DFT results

formula  space group  system  functional  G0W0 class margin [eV]  E_inv (G0W0, negative for inverted bands) [eV]  persistent inversion energy in the single-shot GW approximation [eV]
SbAs  Pnma  start: HSE06  G0W0@HSE06 with spin-orbit coupling  0.56  0.56  0.56
Sb4Se3  R-3m  start: HSE06  G0W0@HSE06 with spin-orbit coupling  0.88  -1.17  -0.88
LiHgBi  Pnma  start: HSE06  G0W0@HSE06 with spin-orbit coupling  0.52  -0.52  -0.52
As2HgSn  I-42d  start: HSE06  G0W0@HSE06 with spin-orbit coupling  0.12  -0.84  -0.12